Q: What does SevenNet-l3i5 (machine-learned potential) give for an ordered InAs0.5Sb0.5(11-20) slab (P3m1, trigonal) (t_film = 9.1 Å)?
A: The γ_surf is 0.29 J m-2.

Task: estimate the DFT (PBEsol) result for a PtPdF6(11-20) slab (R-3, rhombohedral) (t_film = 5.3 Å) (remark: doubtful: it includes the strain energy of another functional's geometry).
Answer: γ_surf 0.72 J m-2

Q: What does rev-vdW-DF2 give for an orthorhombic chromium monoboride(001) slab (t_film = 5.8 Å) (remark: doubtful: it includes the strain energy of another functional's geometry)?
A: The γ_surf is 4.26 J m-2.

Q: What does DFT (PBE) give for the (11-20) surface of BaSi2 (P6/mmm) (16.4 Å film) (remark: doubtful: it includes the strain energy of another functional's geometry)?
A: The γ_surf is 0.28 J m-2.

Task: estimate the DFT (PBE) result for the (100) surface of Sn3Se2Te (Immm) (4.4 Å film).
Answer: γ_surf 0.12 J m-2

Q: What does r2SCAN meta-GGA give for a zinc-blende ZnSe(110) slab (F-43m, cubic) (t_film = 10.0 Å)?
A: The γ_surf is 0.43 J m-2.
Experiment gives the (110) surface of ZnSe (F-43m) a surface energy of 0.6 J/m² ((110) face, fracture energy, fracture experiments).

Task: estimate the PW91 result for a rock-salt lanthanum phosphide(110) slab (Fm-3m, cubic) (t_film = 12.7 Å) (remark: doubtful: it includes the strain energy of another functional's geometry).
Answer: γ_surf 1.17 J m-2

Q: What does PET-OMat-S (machine-learned potential) give for a (11-20) slab of dibarium nitride (Ba2N) (R-3m, rhombohedral) (t_film = 7.9 Å)?
A: The γ_surf is 0.12 J m-2.

Q: What does WC give for a CSi7(11-20) slab (P3m1, trigonal) (t_film = 7.3 Å)?
A: The γ_surf is 0.93 J m-2.

Task: estimate the PBE+D4 result for an AgLi(001) slab (I41/amd, tetragonal) (t_film = 7.5 Å) (remark: doubtful: it includes the strain energy of another functional's geometry).
Answer: γ_surf 0.90 J m-2

Task: estimate the optB88-vdW result for the (100) surface of orthorhombic PtSi (Pnma) (8.4 Å film) (remark: doubtful: it includes the strain energy of another functional's geometry).
Answer: γ_surf 1.67 J m-2

Task: estimate the DFT-LDA result for a GaTaAs(001) slab (C2, monoclinic) (t_film = 4.5 Å) (remark: doubtful: it includes the strain energy of another functional's geometry).
Answer: γ_surf 1.62 J m-2

Q: What does PET-MAD-S 1.6 (machine-learned potential) give for a CdSrSi3(100) slab (I4mm, tetragonal) (t_film = 7.0 Å)?
A: The γ_surf is 0.46 J m-2.

Q: What does DFT-LDA give for an ordered Ge0.5Si0.5O2(100) slab (P-421m, tetragonal) (t_film = 8.6 Å) (remark: doubtful: it includes the strain energy of another functional's geometry)?
A: The γ_surf is 1.50 J m-2.

Q: What does DFT (PBEsol) give for a Ta2HfC3(10-10) slab (P-3m1, trigonal) (t_film = 11.0 Å)?
A: The γ_surf is 4.07 J m-2.

Q: What does DFT (PBEsol) give for an ordered Ta0.25Nb0.75(110) slab (Fm-3m, cubic) (t_film = 4.7 Å) (remark: doubtful: it includes the strain energy of another functional's geometry)?
A: The γ_surf is 2.40 J m-2.

Q: What does r2SCAN meta-GGA give for a Ni2LaSi2(100) slab (I4/mmm, tetragonal) (t_film = 6.1 Å) (remark: doubtful: it includes the strain energy of another functional's geometry)?
A: The γ_surf is 1.51 J m-2.

Q: What does DFT (PBE) give for the (11-20) surface of AuCuSnBi (P3m1) (6.7 Å film)?
A: The γ_surf is 0.56 J m-2.

Task: estimate the MEAM (force field) result for an Al2Co(11-20) slab (P-3m1, trigonal) (t_film = 4.1 Å).
Answer: γ_surf 1.47 J m-2

Q: What does DFT (PBE) give for the (110) surface of MgTe (F-43m) (6.9 Å film)?
A: The γ_surf is 0.33 J m-2.

Q: What does DFT-LDA give for an alpha-quartz germanium dioxide(0001) slab (P3121, trigonal) (t_film = 7.7 Å) (remark: doubtful: it includes the strain energy of another functional's geometry)?
A: The γ_surf is 0.77 J m-2.

Task: estimate the DFT (PBE) result for a CsCl-type ruthenium aluminide(110) slab (t_film = 4.2 Å) (remark: doubtful: it includes the strain energy of another functional's geometry).
Answer: γ_surf 2.35 J m-2

Task: estimate the r2SCAN meta-GGA result for the (11-20) surface of WC-type MoN (P-6m2) (5.7 Å film) (remark: doubtful: it includes the strain energy of another functional's geometry).
Answer: γ_surf 2.02 J m-2

Task: estimate the DFT (PBE) result for an ordered Cd0.5Zn0.5Se0.5Te0.5(11-20) slab (R3m, rhombohedral) (t_film = 4.4 Å).
Answer: γ_surf 0.19 J m-2

Q: What does DFT (PBE) give for a GaZn2Ni3(110) slab (P4/mmm, tetragonal) (t_film = 5.9 Å)?
A: The γ_surf is 1.37 J m-2.

Task: estimate the DFT (PBE) result for the (100) surface of Pt2Si (I4/mmm) (6.0 Å film).
Answer: γ_surf 1.47 J m-2

Task: estimate the DFT-LDA result for a Si3CGe2(11-20) slab (P3m1, trigonal) (t_film = 3.6 Å) (remark: doubtful: it includes the strain energy of another functional's geometry).
Answer: γ_surf 0.67 J m-2

Q: What does SevenNet-l3i5 (machine-learned potential) give for a ZrSiC2(11-20) slab (P63mc, hexagonal) (t_film = 5.0 Å)?
A: The γ_surf is 1.12 J m-2.

Q: What does DFT (PBE) give for the (110) surface of PtAu (P4/mmm) (10.1 Å film)?
A: The γ_surf is 1.32 J m-2.

Task: estimate the SCAN result for a Ga2AlB3N6(010) slab (Cm, monoclinic) (t_film = 12.9 Å) (remark: doubtful: it includes the strain energy of another functional's geometry).
Answer: γ_surf 0.33 J m-2

Q: What does PW91 give for a (110) slab of rutile (titanium dioxide) (t_film = 9.6 Å) (remark: doubtful: it includes the strain energy of another functional's geometry)?
A: The γ_surf is 0.81 J m-2.
Measurements on TiO2 (rutile, P42/mnm) find a mean surface energy of 2.2 J/m² (surface enthalpy).

Q: What does DFT (PBEsol) give for the (001) surface of rock-salt PbTe (Fm-3m) (16.1 Å film)?
A: The γ_surf is 0.24 J m-2.